Relaxed structures from a DFT study of the reaction 2 PC6H6O3* → PC6H6O2* + PC6H5O3* + HO* at a full inhibitor layer of phenylphosphonic acid (bound by PhPO3H2 → PC6H6O3* + ½ H2; 4.7 per nm²) on bare Cu(111)

They can include metastable forms and reference structures, such as a clean host or a free molecule. Learned potentials proposed many of the starting structures, and made any amorphous part.

A slab (C42Cu108H42O21P7), relaxed in r2SCAN+rVV10 with the first 54 atoms held:
220
Lattice="13.0813 0 0 -6.5407 11.3288 0 0 0 30" pbc="T T F"
Cu 2.907 0 6
Cu 7.267 0 6
Cu 11.628 0 6
Cu 0.727 1.259 6
Cu 5.087 1.259 6
Cu 9.448 1.259 6
Cu -1.454 2.518 6
Cu 2.907 2.518 6
Cu 7.267 2.518 6
Cu 0.727 3.776 6
Cu 5.087 3.776 6
Cu 9.448 3.776 6
Cu -1.454 5.035 6
Cu 2.907 5.035 6
Cu 7.267 5.035 6
Cu -3.634 6.294 6
Cu 0.727 6.294 6
Cu 5.087 6.294 6
Cu -1.454 7.553 6
Cu 2.907 7.553 6
Cu 7.267 7.553 6
Cu -3.634 8.811 6
Cu 0.727 8.811 6
Cu 5.087 8.811 6
Cu -5.814 10.07 6
Cu -1.453 10.07 6
Cu 2.907 10.07 6
Cu 1.454 0 8.056
Cu 5.814 0 8.056
Cu 10.174 0 8.056
Cu -0.727 1.259 8.056
Cu 3.634 1.259 8.056
Cu 7.994 1.259 8.056
Cu 1.454 2.518 8.056
Cu 5.814 2.518 8.056
Cu 10.174 2.518 8.056
Cu -0.727 3.776 8.056
Cu 3.634 3.776 8.056
Cu 7.994 3.776 8.056
Cu -2.907 5.035 8.056
Cu 1.454 5.035 8.056
Cu 5.814 5.035 8.056
Cu -0.727 6.294 8.056
Cu 3.634 6.294 8.056
Cu 7.994 6.294 8.056
Cu -2.907 7.553 8.056
Cu 1.454 7.553 8.056
Cu 5.814 7.553 8.056
Cu -5.087 8.811 8.056
Cu -0.727 8.811 8.056
Cu 3.634 8.811 8.056
Cu -2.907 10.07 8.056
Cu 1.454 10.07 8.056
Cu 5.814 10.07 8.056
Cu 2.182 1.25 10.14
Cu 6.528 1.25 10.087
Cu 10.903 1.251 10.144
Cu -0.017 2.52 10.116
Cu 4.341 2.482 10.111
Cu 8.727 2.498 10.129
Cu 2.18 3.741 10.105
Cu 6.546 3.762 10.083
Cu -0.02 5.024 10.105
Cu 4.351 5.027 10.073
Cu -2.2 6.277 10.15
Cu 2.159 6.285 10.105
Cu 6.529 6.275 10.095
Cu -0.027 7.545 10.131
Cu 4.352 7.529 10.144
Cu 8.71 7.507 10.077
Cu -2.192 8.784 10.069
Cu 2.169 8.786 10.091
Cu 6.529 8.803 10.104
Cu 4.375 10.037 10.111
Cu -4.391 10.071 10.093
Cu -0.01 10.057 10.06
Cu -2.207 11.319 10.093
Cu 2.193 11.317 10.084
Cu 6.537 11.327 10.079
Cu 10.891 3.751 10.166
Cu 8.72 5.009 10.155
Cu 5.056 3.734 12.041
Cu -3.683 8.794 12.02
Cu -1.483 10.05 12.043
Cu 0.736 11.306 12.044
Cu 5.113 1.196 12.134
Cu 0.74 1.267 12.093
Cu 7.225 2.513 12.101
Cu 0.77 3.803 12.099
Cu 2.92 5.025 12.079
Cu 7.229 5.008 12.141
Cu 5.082 6.225 12.148
Cu 0.696 6.312 12.13
Cu 7.264 7.546 12.085
Cu 0.692 8.858 12.097
Cu 2.941 10.036 12.074
Cu 7.257 10.057 12.148
Cu 5.105 11.303 12.105
Cu 9.444 1.193 12.161
Cu 2.925 2.493 12.245
Cu 11.641 2.48 12.223
Cu 9.421 3.756 12.211
Cu -1.475 5.054 12.164
Cu 9.382 6.286 12.202
Cu 2.88 7.524 12.156
Cu -1.506 7.583 12.18
Cu 5.094 8.708 12.186
Cu -3.666 11.256 12.165
O 6.207 10.953 13.846
O 0.881 4.142 14.023
O 5.866 5.633 13.968
O 0.868 9.48 14.044
O 5.261 0.86 14.201
O 9.255 1.099 14.207
O -0.996 2.372 14.223
O 9.21 6.444 14.173
O 2.779 7.785 14.168
O -1.787 7.942 14.211
O 5.548 8.541 14.186
O -3.539 11.072 14.211
O 3.139 2.268 14.299
O 7.138 2.487 14.269
O 9.29 3.643 14.3
H 6.405 1.779 14.432
O -1.469 4.84 14.432
H -2.396 4.481 14.537
H -0.48 7.333 14.61
P 3.807 0.946 14.713
P -0.384 3.67 14.701
H 3.264 6.563 14.664
O 0.493 7.043 14.707
P 5.428 9.953 14.716
H 3.558 11.245 14.665
P 8.632 2.364 14.772
P 1.463 8.289 14.757
H -3.692 9.641 14.8
O 3.894 10.303 14.766
H 4.113 3.24 14.891
P -3.075 7.491 14.914
O 3.505 5.612 14.996
P 5.001 5.224 15.138
O -3.971 8.751 15.181
O 4.911 3.691 15.36
H 7.167 7.067 15.769
H -5.137 10.775 15.933
H 9.261 5.08 16.344
H 0.878 10.636 16.318
C 5.968 10.103 16.419
C 3.9 0.928 16.506
C -0.076 3.631 16.462
H 0.462 5.709 16.526
C -2.673 6.877 16.55
C 1.684 8.657 16.491
H -1.477 10.462 16.487
C 8.574 2.24 16.555
H 10.506 1.304 16.665
H -0.473 1.536 16.681
C 5.655 5.844 16.671
C 6.734 6.723 16.701
C -5.813 10.498 16.73
H 2.763 2.727 16.829
H 6.608 3.102 16.761
C -3.207 5.676 17.009
H 2.572 6.747 16.957
H -1.429 8.563 17.045
C 1.274 9.888 16.996
C 0.359 4.797 17.098
C -1.925 11.225 17.113
C 9.666 1.689 17.229
C -0.195 2.45 17.189
H 4.047 9.554 17.215
C 3.336 1.932 17.294
C 7.47 2.701 17.279
C 2.233 7.699 17.349
C -1.881 7.648 17.405
C 5.066 9.828 17.452
H 4.232 4.714 17.832
C 5.069 5.404 17.864
C 7.242 7.14 17.925
H 8.087 7.816 17.949
C -5.403 10.56 18.054
C -2.983 5.27 18.318
H -4.389 10.855 18.287
C 1.389 10.152 18.355
C 0.642 4.779 18.455
C -1.778 11.186 18.492
C 9.671 1.627 18.615
C 0.071 2.444 18.554
C 3.52 1.913 18.672
C 7.479 2.63 18.667
H 9.672 4.339 18.668
C -1.667 7.247 18.715
C 2.36 7.975 18.703
H 1.067 11.11 18.738
C 5.476 9.909 18.775
H 0.96 5.691 18.945
H -1.242 10.367 18.954
H 10.523 1.196 19.126
H -0.021 1.52 19.11
C 5.577 5.834 19.08
C 6.67 6.697 19.108
C 6.787 10.258 19.077
H 6.62 2.992 19.22
C 0.48 3.608 19.188
C -2.231 6.061 19.175
C 1.927 9.197 19.209
C 4.228 0.878 19.271
C 8.58 2.104 19.335
H 3.089 2.701 19.276
H 2.816 7.241 19.358
H -1.045 7.849 19.368
H 4.77 9.683 19.566
H 5.13 5.488 20.006
H 7.075 7.028 20.058
H 7.114 10.307 20.11
H -2.062 5.741 20.197
H 4.357 0.861 20.348
H 0.683 3.602 20.254
H 2.024 9.412 20.268
H 8.584 2.055 20.418
